{"compound": "diamond cubic Si", "space_group": "Fd-3m", "system": "Bi on Si's site next to Te on Si's site, charge 0, spin 1/2, about C3v symmetry, nucleus: Bi with 3 Si at 2.62 to 2.63 Å and 1 Te at 3.21 Å, part of the defect, 3.99 Å from the atom with the most spin", "method": "r2SCAN on HSE06 geometries", "remark": "probably depends on the cell's size; rough, as it's sensitive to the k-mesh; the isotropic part lacks core polarization", "²⁰⁹Bi isotropic hyperfine coupling constant A_iso [MHz]": -37.5, "anisotropic ²⁰⁹Bi hyperfine constant b (A∥ = a + 2b) [MHz]": 3.07}